Calculated properties

r2SCAN predicts that HfO2: monoclinic HfO2 with 1 O and 3 H added, in charge state −1, structure 81a263 has a ΔE vs. initial structure of -3.26 eV. PBEsol predicts that SiO2: α-quartz with 1 O and 1 P added, and 1 Si removed, in charge state +1, structure 4bde89 has a ΔE vs. initial structure of -0.15 eV. PBEsol gives Si: the Si(001) surface with 4 Cl and 2 Si added, structure 1f934d a ΔE vs. initial structure of -1.24 eV. PBEsol predicts that GaN: GaN with 1 C, 1 Si and 2 H added, and 1 Ga removed, in charge state +2, structure a86342 has a ΔE vs. initial structure of -0.04 eV. PBEsol gives WSe2: monolayer WSe2 with 1 Au, 1 F and 2 W added, and 3 Se removed, structure dd4c5a a ΔE vs. initial structure of -0.12 eV. PBEsol predicts that SiC: 4H-SiC with 3 C removed, structure e53682 has a ΔE vs. initial structure of -0.48 eV. r2SCAN predicts that Cu: the Cu(111) surface with 1 O and 1 Si added, structure 328ac6 has a ΔE vs. initial structure of -0.01 eV. PBEsol gives TiN: the TiN(001) surface with 2 Cl and 1 H added, and 1 Ti removed, structure 6cc393 a ΔE vs. initial structure of -0.38 eV. PBEsol predicts that Ge: germanium with 2 C and 1 N added, and 4 Ge removed, in charge state −1, structure c2322c has a ΔE vs. initial structure of -0.08 eV. r2SCAN predicts that WS2: monolayer WS2 with 3 S removed, structure 645b14 has a ΔE vs. initial structure of -0.41 eV. PBEsol gives MoS2: monolayer MoS2 with 1 Cl, 1 N and 1 H added, and 1 S removed, structure b94105 a ΔE vs. initial structure of -1.57 eV. PBEsol gives Al2O3: α-Al2O3 with 1 O and 1 H added, in charge state −1, structure 1cee2c a ΔE vs. initial structure of 1.19 eV. PBEsol predicts that AlN: AlN with 1 B, 1 Sc and 1 H added, and 2 Al removed, in charge state −1, structure a3e6dd has a ΔE vs. initial structure of -1.40 eV.